Crystal & System & Functional & Remark & Initial-state Y 3d binding-energy shift from the perfect crystal (one atom 3.4 Å from the defect's centre, the 4th highest in value of 4 sorts there) [eV] & Initial-state Y 3d binding-energy shift from the perfect crystal (one atom 3.4 Å from the defect's centre, the 3rd highest in value of 4 sorts there) [eV] & Initial-state Y 3d binding-energy shift from the perfect crystal (one atom 3.4 Å from the defect's centre, the 2nd highest in value of 4 sorts there) [eV] & Initial-state Y 3d binding-energy shift from the perfect crystal (one atom 3.4 Å from the defect's centre, the highest in value of 4 sorts there) [eV] & Initial-state Y 3d binding-energy shift from the perfect crystal (one atom 3.6 Å from the defect's centre) [eV] & Initial-state Y 3d binding-energy shift from the perfect crystal (one atom 3.7 Å from the defect's centre) [eV] \\
\hline
bixbyite yttrium oxide & nearest-neighbor Si_Y–O_i pair, net charge +1, at the Y lattice position having 6 O atoms 2.25 to 2.33 Å away & r2SCAN & such values missed their lab check, which had only other elements & 0.23 & 0.29 & 0.38 & 0.51 & 0.47 & 0.08 \\